r2SCAN run on Yb3Ni13B2 (P6/mmm) finished: magnetisation = 0.23 T, spin polarisation at Fermi level = -74 %